First-principles data

monoclinic GaAl2As2Sb (Cm, monoclinic), (010) surface plane, 4.2 Å film by GGA-PBE -> ionization potential 5.34 eV
FeSi-type CoSi, neutral V(Si), 32-atom cell, Co-rich by GGA-PBE -> formation energy 1.33 eV